Simulation summary

We ran DD-r2SCAN on interstitial Ag in InGaZnO4 (P2/m) (with its cations ordered, in the lowest form on its migration path) (remark: a rival form or path lies close; not checked against measurements) and found that its lowest principal value of the elastic dipole (positive if it expands the crystal) (charge +1, Fermi level at the valence band top) is 18.5 eV, its middle principal value of the elastic dipole (positive if it expands the crystal) (charge +1, Fermi level at the valence band top) is 20.3 eV and its highest principal value of the elastic dipole (positive if it expands the crystal) (charge +1, Fermi level at the valence band top) is 33.3 eV.
We ran r2SCAN meta-GGA on a Si dopant on an Al site complexed with an Al vacancy defect (Si$_\text{Al}$–Vac$_\text{Al}$) in AlN (in its lowest form at each charge) (remark: not checked against measurements) and found that its lowest principal value of the elastic dipole (positive if it expands the crystal) (charge 0) is -2.3 eV, its middle principal value of the elastic dipole (positive if it expands the crystal) (charge 0) is -1.7 eV and its highest principal value of the elastic dipole (positive if it expands the crystal) (charge 0) is 3.2 eV.
We ran r2SCAN meta-GGA on a vacancy of Si in diamond cubic Si (Fd-3m) (in its lowest form at each charge) and found that its lowest principal value of the elastic dipole (positive if it expands the crystal) (charge +1, Fermi level at the valence band top) is -7.9 eV, its middle principal value of the elastic dipole (positive if it expands the crystal) (charge +1, Fermi level at the valence band top) is -7.9 eV and its highest principal value of the elastic dipole (positive if it expands the crystal) (charge +1, Fermi level at the valence band top) is 1.4 eV.
When N at an interstitial site (N$_\text{i}$) in alpha-quartz SiO$_2$ (in its lowest form at each charge) is calculated with DD-r2SCAN (remark: not checked against measurements), the lowest principal value of the elastic dipole (positive if it expands the crystal) (charge -1, Fermi level at the valence band top) is -10.8 eV, the middle principal value of the elastic dipole (positive if it expands the crystal) (charge -1, Fermi level at the valence band top) is 3.4 eV and the highest principal value of the elastic dipole (positive if it expands the crystal) (charge -1, Fermi level at the valence band top) is 3.9 eV.
We ran HSE06 hybrid DFT on Sn at an interstitial site (Sn$_\text{i}$) in β-Si$_3$N$_4$ (in the lowest form on its migration path) (remark: not checked against measurements) and found that its lowest principal value of the elastic dipole (positive if it expands the crystal) (charge +2, Fermi level at the valence band top) is -1.6 eV, its middle principal value of the elastic dipole (positive if it expands the crystal) (charge +2, Fermi level at the valence band top) is 17.3 eV and its highest principal value of the elastic dipole (positive if it expands the crystal) (charge +2, Fermi level at the valence band top) is 17.3 eV.
We ran r2SCAN meta-GGA on a Ru dopant on an Al site (Ru$_\text{Al}$) in θ-CuAl$_2$ (I4/mcm) (remark: not checked against measurements) and found that its lowest principal value of the elastic dipole (positive if it expands the crystal) is -9.3 eV, its middle principal value of the elastic dipole (positive if it expands the crystal) is -1.6 eV and its highest principal value of the elastic dipole (positive if it expands the crystal) is -0.6 eV.
When H at an interstitial site complexed with interstitial O (H$_\text{i}$–O$_\text{i}$) in monoclinic ZrO$_2$ (P2$_1$/c) (in its lowest form at each charge) is calculated with r2SCAN meta-GGA (remark: not checked against measurements), the lowest principal value of the elastic dipole (positive if it expands the crystal) (charge +1, Fermi level at the valence band top) is 0.9 eV, the middle principal value of the elastic dipole (positive if it expands the crystal) (charge +1, Fermi level at the valence band top) is 4.0 eV and the highest principal value of the elastic dipole (positive if it expands the crystal) (charge +1, Fermi level at the valence band top) is 8.5 eV.
When Si on La's site next to interstitial O in hexagonal La2O3 (P-3m1) (in its lowest form at each charge) is calculated with DD-r2SCAN (remark: the supercell may bias an open shell's anisotropy; not checked against measurements), the lowest principal value of the elastic dipole (positive if it expands the crystal) (charge +2, Fermi level at the valence band top) is -6.7 eV, the middle principal value of the elastic dipole (positive if it expands the crystal) (charge +2, Fermi level at the valence band top) is -1.9 eV and the highest principal value of the elastic dipole (positive if it expands the crystal) (charge +2, Fermi level at the valence band top) is 12.9 eV.
We ran HSE06 hybrid DFT on a Si dopant on a Hf site (Si$_\text{Hf}$) in ferroelectric orthorhombic HfO$_2$ (in its lowest form at each charge) (remark: the supercell may bias an open shell's anisotropy; not checked against measurements) and found that its lowest principal value of the elastic dipole (positive if it expands the crystal) (charge -1, Fermi level at the valence band top) is 2.5 eV, its middle principal value of the elastic dipole (positive if it expands the crystal) (charge -1, Fermi level at the valence band top) is 4.2 eV and its highest principal value of the elastic dipole (positive if it expands the crystal) (charge -1, Fermi level at the valence band top) is 7.0 eV.
We ran HSE06 hybrid DFT on a vacancy of Hf next to interstitial H in HfZrO4 (Pc) (an ordered alloy, in its lowest form at each charge) (remark: not checked against measurements) and found that its lowest principal value of the elastic dipole (positive if it expands the crystal) (charge -1, Fermi level at the valence band top) is -2.1 eV, its middle principal value of the elastic dipole (positive if it expands the crystal) (charge -1, Fermi level at the valence band top) is 7.8 eV and its highest principal value of the elastic dipole (positive if it expands the crystal) (charge -1, Fermi level at the valence band top) is 14.6 eV.
We ran HSE06 hybrid DFT on a Mg dopant on a Ga site (Mg$_\text{Ga}$) in GaN (in its lowest form at each charge) (remark: unreliable, as a carrier is only weakly bound; not checked against measurements) and found that its lowest principal value of the elastic dipole (positive if it expands the crystal) (charge 0) is 0.4 eV, its middle principal value of the elastic dipole (positive if it expands the crystal) (charge 0) is 4.8 eV and its highest principal value of the elastic dipole (positive if it expands the crystal) (charge 0) is 5.7 eV.
When B on C's site next to a vacancy of C in C (Fd-3m) (in the lowest form on its migration path) is calculated with GGA-PBEsol (remark: the pair may not be bound; the same calculation in r2SCAN missed its lab check), the lowest principal value of the elastic dipole (positive if it expands the crystal) (charge -2, Fermi level at the valence band top) is -15.8 eV, the middle principal value of the elastic dipole (positive if it expands the crystal) (charge -2, Fermi level at the valence band top) is 6.3 eV and the highest principal value of the elastic dipole (positive if it expands the crystal) (charge -2, Fermi level at the valence band top) is 15.7 eV.
We ran DD-r2SCAN on a Ru dopant on a Sn site (Ru$_\text{Sn}$) in tetragonal rutile SnO$_2$ (in its lowest form at each charge) (remark: the supercell may bias an open shell's anisotropy; not checked against measurements) and found that its lowest principal value of the elastic dipole (positive if it expands the crystal) (charge 0) is -6.3 eV, its middle principal value of the elastic dipole (positive if it expands the crystal) (charge 0) is -5.9 eV and its highest principal value of the elastic dipole (positive if it expands the crystal) (charge 0) is -4.7 eV.
We ran DD-r2SCAN on a Si dopant on a Zn site complexed with a Zn vacancy defect (Si$_\text{Zn}$–Vac$_\text{Zn}$) in ZnO (in its lowest form at each charge) (remark: not checked against measurements) and found that its lowest principal value of the elastic dipole (positive if it expands the crystal) (charge 0) is -4.3 eV, its middle principal value of the elastic dipole (positive if it expands the crystal) (charge 0) is -3.4 eV and its highest principal value of the elastic dipole (positive if it expands the crystal) (charge 0) is -0.9 eV.
We ran RPBE on the Ge–vacancy pair (Ge$_\text{Cu}$–Vac$_\text{Cu}$) in Cu (in the lowest form on its migration path) (remark: a rival form or path lies close; the same calculation in PBEsol missed its lab check) and found that its lowest principal value of the elastic dipole (positive if it expands the crystal) is -0.8 eV, its middle principal value of the elastic dipole (positive if it expands the crystal) is -0.7 eV and its highest principal value of the elastic dipole (positive if it expands the crystal) is -0.6 eV.
When a Mo dopant on a Ga site (Mo$_\text{Ga}$) in beta-Ga$_2$O$_3$ (C2/m) (in its lowest form at each charge) is calculated with r2SCAN meta-GGA (remark: not checked against measurements), the lowest principal value of the elastic dipole (positive if it expands the crystal) (charge +3, Fermi level at the valence band top) is 4.9 eV, the middle principal value of the elastic dipole (positive if it expands the crystal) (charge +3, Fermi level at the valence band top) is 10.0 eV and the highest principal value of the elastic dipole (positive if it expands the crystal) (charge +3, Fermi level at the valence band top) is 11.9 eV.
We ran DD-r2SCAN on interstitial O next to interstitial O in 4H-SiC (P63mc) (in its lowest form at each charge) (remark: not checked against measurements) and found that its lowest principal value of the elastic dipole (positive if it expands the crystal) (charge 0) is 17.2 eV, its middle principal value of the elastic dipole (positive if it expands the crystal) (charge 0) is 17.3 eV and its highest principal value of the elastic dipole (positive if it expands the crystal) (charge 0) is 36.8 eV.
We ran DD-r2SCAN on an aluminum–oxygen divacancy (Vac$_\text{Al}$–Vac$_\text{O}$) in rhombohedral perovskite LaAlO$_3$ (in its lowest form at each charge) (remark: rough, as the host's stress is far from linear; not checked against measurements) and found that its lowest principal value of the elastic dipole (positive if it expands the crystal) (charge -3, Fermi level at the valence band top) is 3.0 eV, its middle principal value of the elastic dipole (positive if it expands the crystal) (charge -3, Fermi level at the valence band top) is 11.3 eV and its highest principal value of the elastic dipole (positive if it expands the crystal) (charge -3, Fermi level at the valence band top) is 12.5 eV.
We ran r2SCAN meta-GGA on La at an interstitial site (La$_\text{i}$) in CuAu-type In$_{0.5}$Ga$_{0.5}$As (an ordered alloy, in the lowest form on its migration path) (remark: a rival form or path lies close; not checked against measurements) and found that its lowest principal value of the elastic dipole (positive if it expands the crystal) (charge +3, Fermi level at the valence band top) is 13.3 eV, its middle principal value of the elastic dipole (positive if it expands the crystal) (charge +3, Fermi level at the valence band top) is 20.0 eV and its highest principal value of the elastic dipole (positive if it expands the crystal) (charge +3, Fermi level at the valence band top) is 22.7 eV.
When a Pt dopant on a Co site (Pt$_\text{Co}$) in B20 CoSi (P2$_1$3) is calculated with GGA-PBEsol (remark: a doubtful electronic state; not checked against measurements), the lowest principal value of the elastic dipole (positive if it expands the crystal) is 9.9 eV, the middle principal value of the elastic dipole (positive if it expands the crystal) is 9.9 eV and the highest principal value of the elastic dipole (positive if it expands the crystal) is 12.0 eV.
When Ge on Si's site in MnP-type NiSi (Pnma) is calculated with GGA-PBEsol (remark: not checked against measurements), the lowest principal value of the elastic dipole (positive if it expands the crystal) is 2.8 eV, the middle principal value of the elastic dipole (positive if it expands the crystal) is 3.0 eV and the highest principal value of the elastic dipole (positive if it expands the crystal) is 3.3 eV.
When an oxygen divacancy (Vac$_\text{O}$–Vac$_\text{O}$) in sinoite (Si$_2$N$_2$O) (in its lowest form at each charge) is calculated with HSE06 hybrid DFT (remark: not checked against measurements), the lowest principal value of the elastic dipole (positive if it expands the crystal) (charge 0) is -36.8 eV, the middle principal value of the elastic dipole (positive if it expands the crystal) (charge 0) is -10.4 eV and the highest principal value of the elastic dipole (positive if it expands the crystal) (charge 0) is -7.3 eV.
When B on a lattice site complexed with F at an interstitial site (B$_\text{Ge}$–F$_\text{i}$) in Ge (in its lowest form at each charge) is calculated with HSE06 hybrid DFT (remark: the pair may not be bound), the lowest principal value of the elastic dipole (positive if it expands the crystal) (charge -2, Fermi level at the valence band top) is -6.7 eV, the middle principal value of the elastic dipole (positive if it expands the crystal) (charge -2, Fermi level at the valence band top) is -6.3 eV and the highest principal value of the elastic dipole (positive if it expands the crystal) (charge -2, Fermi level at the valence band top) is -5.7 eV.
We ran HSE06 hybrid DFT on interstitial Cu in alpha-Al2O3 (R-3c) (in its lowest form at each charge) (remark: the supercell may bias an open shell's anisotropy; not checked against measurements) and found that its lowest principal value of the elastic dipole (positive if it expands the crystal) (charge +2, Fermi level at the valence band top) is 6.4 eV, its middle principal value of the elastic dipole (positive if it expands the crystal) (charge +2, Fermi level at the valence band top) is 10.2 eV and its highest principal value of the elastic dipole (positive if it expands the crystal) (charge +2, Fermi level at the valence band top) is 38.9 eV.
When an As dopant on a Ge site complexed with an O vacancy defect (As$_\text{Ge}$–Vac$_\text{O}$) in rutile GeO$_2$ (in its lowest form at each charge) is calculated with DD-r2SCAN (remark: not checked against measurements), the lowest principal value of the elastic dipole (positive if it expands the crystal) (charge -1, Fermi level at the valence band top) is 9.3 eV, the middle principal value of the elastic dipole (positive if it expands the crystal) (charge -1, Fermi level at the valence band top) is 9.7 eV and the highest principal value of the elastic dipole (positive if it expands the crystal) (charge -1, Fermi level at the valence band top) is 12.5 eV.
We ran DD-r2SCAN on a N dopant on an O site (N$_\text{O}$) in bixbyite In$_2$O$_3$ (Ia$\bar{3}$) (in its lowest form at each charge) (remark: not checked against measurements) and found that its lowest principal value of the elastic dipole (positive if it expands the crystal) (charge -1, Fermi level at the valence band top) is 3.6 eV, its middle principal value of the elastic dipole (positive if it expands the crystal) (charge -1, Fermi level at the valence band top) is 3.9 eV and its highest principal value of the elastic dipole (positive if it expands the crystal) (charge -1, Fermi level at the valence band top) is 4.1 eV.
When a S dopant on a Mo site (S$_\text{Mo}$) in alpha-MoSi$_2$ is calculated with RPBE (remark: not checked against measurements), the lowest principal value of the elastic dipole (positive if it expands the crystal) is 7.8 eV, the middle principal value of the elastic dipole (positive if it expands the crystal) is 7.8 eV and the highest principal value of the elastic dipole (positive if it expands the crystal) is 12.1 eV.
When O on F's site next to interstitial H in CaF2 (Fm-3m) (in its lowest form at each charge) is calculated with HSE06 hybrid DFT (remark: the supercell may bias an open shell's anisotropy; not checked against measurements), the lowest principal value of the elastic dipole (positive if it expands the crystal) (charge +1, Fermi level at the valence band top) is 0.9 eV, the middle principal value of the elastic dipole (positive if it expands the crystal) (charge +1, Fermi level at the valence band top) is 3.3 eV and the highest principal value of the elastic dipole (positive if it expands the crystal) (charge +1, Fermi level at the valence band top) is 8.0 eV.
We ran r2SCAN meta-GGA on S on a lattice site (S$_\text{Ru}$) in Ru (remark: the same calculation in PBEsol missed its lab check) and found that its lowest principal value of the elastic dipole (positive if it expands the crystal) is 1.6 eV, its middle principal value of the elastic dipole (positive if it expands the crystal) is 1.6 eV and its highest principal value of the elastic dipole (positive if it expands the crystal) is 7.2 eV.
When interstitial B (B$_\text{i}$) in cubic BN (in its lowest form at each charge) is calculated with DD-r2SCAN (remark: not checked against measurements), the lowest principal value of the elastic dipole (positive if it expands the crystal) (charge +1, Fermi level at the valence band top) is 19.5 eV, the middle principal value of the elastic dipole (positive if it expands the crystal) (charge +1, Fermi level at the valence band top) is 19.5 eV and the highest principal value of the elastic dipole (positive if it expands the crystal) (charge +1, Fermi level at the valence band top) is 45.7 eV.